indium titanium aluminum phosphide (InTiAlP$_3$) [P3m1, no. 156] by PET-OMat-S (machine-learned potential) => volume 23.0 Å³/atom